Crystal; System; Functional; Breaking Ir–C bond length [angstrom]; Mayer bond order of the breaking Ir–C bond; Breaking H–N bond length [angstrom]; Mayer bond order of the breaking H–N bond; r_Ir–N (forming bond) [angstrom]; Mayer bond order of the incipient Ir···N bond
transition state of the gas-phase protolysis Ir(MeCp)(cod) + N2H4 → Ir(NH2NH)(cod) + MeCpH; "singlet path; MeCpH: 1-methylcyclopentadiene, cod: 1,5-cyclooctadiene"; ωB97X-D3(BJ); 2.28; 0.91; 1.58; 0.20; 2.05; 0.74